{"formula": "W2PtPd3", "sg": "Pmm2", "case": "on the lattice of Nb2PtPd3", "xc": "r²SCAN", "computed band-gap energy [eV]": 0.00}